We ran r²SCAN+rVV10 on tetragonal BaZn₂As₂ and found that its ρ_calc is 6.13 g/cm3, its formation energy with respect to competing phases is 27 meV/atom and its atomisation energy per atom is 3.16 eV/atom.
When zabuyelite (Li2CO3) (C2/c) is calculated with r2SCAN, the ρ_calc is 2.12 g/cm3, the formation energy with respect to competing phases is -230 meV/atom and the atomisation energy per atom is 5.24 eV/atom. In experiments on it, the density is 2.1 g/cm³ (zabuyelite, single crystal, calculated from unit cell, X-ray density).
When Y₂C electride is calculated with r²SCAN+rVV10, the ρ_calc is 4.58 g/cm3, the formation energy with respect to competing phases is -66 meV/atom, the atomisation energy per atom is 5.89 eV/atom and the total DOS at the Fermi energy is 0.41 per eV per atom.
We ran r2SCAN on Cs₂BeTiO₄ (F-43m) and found that its ρ_calc is 4.92 g/cm3, its formation energy with respect to competing phases is 44 meV/atom and its atomisation energy per atom is 5.31 eV/atom.
When delafossite-type NdCuO₂ is calculated with r2SCAN, the ρ_calc is 5.78 g/cm3 and the formation energy with respect to competing phases is 38 meV/atom.
When CeNiGa (P-62m) is calculated with PBEsol, the ρ_calc is 8.52 g/cm3 and the total DOS at the Fermi energy is 0.75 per eV per atom.
When GdMnSi (P4/nmm) is calculated with r2SCAN, the ρ_calc is 6.74 g/cm3, the formation energy with respect to competing phases is -37 meV/atom, the atomisation energy per atom is 4.63 eV/atom and the total DOS at the Fermi energy is 0.37 per eV per atom.
When NbVO₅ (Pnma) is calculated with r²SCAN+rVV10, the ρ_calc is 3.24 g/cm3, the formation energy with respect to competing phases is 19 meV/atom and the atomisation energy per atom is 6.43 eV/atom.
We ran LDA on Pt₂PbSn₂ (P6₃/mmc) and found that its ρ_calc is 12.81 g/cm3 and its total DOS at the Fermi energy is 0.40 per eV per atom.
We ran BEEF-vdW on ScV₂Al₂₀ (Fd-3m) and found that its ρ_calc is 3.05 g/cm3 and its total DOS at the Fermi energy is 0.36 per eV per atom.
We ran r2SCAN on Tl₂SrTa₂O₇ (I4/mmm) and found that its ρ_calc is 8.85 g/cm3 and its atomisation energy per atom is 6.11 eV/atom.
We ran PBE on CsLiIr₄Si₄ (P4/mmm) and found that its ρ_calc is 8.34 g/cm3, its formation energy with respect to competing phases is 15 meV/atom, its atomisation energy per atom is 5.57 eV/atom and its total DOS at the Fermi energy is 0.17 per eV per atom.